half-Heusler NiYSb | HSE06 | computed minimum vertical gap between the valence and conduction bands: 1.50 eV